triclinic La4RuGa2 (P1), neutral Ru_La (site 4 of 8), vs. pure elements, 28 atoms/cell by DFT (PBEsol) (remark: doubtful: a reported test of magnetic order or of stability may not show what is said of it) -> formation energy 1.6 eV
monoclinic Ru2NiCu (P2/m), neutral Ni_Cu, vs. pure elements, 32 atoms/cell by r2SCAN+rVV10 -> formation energy -0.3 eV
monoclinic WMo3Se7Te (Pm), neutral Va_Mo (next to 4 Se and 2 Te), vs. pure elements, 24 atoms/cell by HSE06+D3(BJ) (remark: doubtful: it includes the strain energy of another functional's geometry) -> formation energy 5.3 eV
monoclinic Ga6N5Sb (Pm), neutral N_Ga (site 1 of 6), vs. pure elements, 24 atoms/cell by HSE06 hybrid DFT (remark: doubtful: it includes the strain energy of another functional's geometry) -> formation energy 2.1 eV
CaH2F4 (Fddd), neutral F vacancy, 28-atom cell, from the pure elements by HSE06 hybrid DFT -> formation energy 6.5 eV
trigonal LiLuTe2 (P-3m1), neutral Va_Li, vs. pure elements, 36 atoms/cell by r2SCAN+rVV10 -> formation energy 2.3 eV
tetragonal TiNbRu6 (P4/mmm), neutral Ru_Nb, vs. pure elements, 32 atoms/cell by DFT (PBEsol) -> formation energy 1.0 eV
monoclinic TlHfS2F (P21/m), neutral Va_S (2-fold site), vs. pure elements, 30 atoms/cell by vdW-DF3-opt2 (remark: doubtful: it includes the strain energy of another functional's geometry) -> formation energy 4.0 eV
CsCl-type TiZn, neutral Ti_Zn, 32-atom cell, Zn-rich growth conditions by r2SCAN meta-GGA -> formation energy 1.2 eV
ScCuSnS3 (P21/m), neutral Cu interstitial, 36-atom cell, from the pure elements by MACE-MPA-0 (machine-learned potential) -> formation energy 0.2 eV
monoclinic Ga8Al3 (C2/m), neutral Va_Ga (site 2 of 4), 44-atom cell, Ga-rich growth conditions by DFT (PBEsol) (remark: doubtful) -> formation energy 0.2 eV
trigonal ZrSn3S5Se3 (P3m1), neutral Va_S (site 1 of 5), vs. pure elements, 36 atoms/cell by r2SCAN+D3(BJ) -> formation energy 1.8 eV
tetragonal Sr4Mg3Al (P4/mmm), neutral Va_Mg (8-fold site), vs. pure elements, 32 atoms/cell by r2SCAN+SOC (remark: doubtful: it includes the strain energy of another functional's geometry) -> formation energy 0.5 eV
rhombohedral Mg2CdZn5O8 (R3m), neutral Va_O (site 8 of 8), vs. pure elements, 48 atoms/cell by N12 (remark: doubtful: it includes the strain energy of another functional's geometry) -> formation energy 1.9 eV
tetragonal Ti2WGe2 (P4/mbm), neutral H_i, vs. pure elements, 30 atoms/cell by PET-MAD-S 1.6 (machine-learned potential) -> formation energy -0.3 eV
YPdAl5 (P4/mmm), neutral H interstitial, 28-atom cell, from the pure elements by PET-OMAD-S (machine-learned potential) -> formation energy 0.1 eV